{"compound": "tungsten molybdenum silicide (WMoSi₂)", "space_group": "P4mm, No. 99", "system": "neutral W_Si defect (next to 2 Mo, 8 Si and 4 W), 32-atom cell", "method": "PBEsol", "D(E) averaged from about 0.4 eV below to about 0.4 eV above EF [states/eV per atom]": 0.380}
{"compound": "D019 Ti₃Sn", "system": "Pt_Sn defect, 1 in 6", "method": "rMS-RPBEl", "D(E) averaged from about 0.4 eV below to about 0.4 eV above EF [states/eV per atom]": 1.156}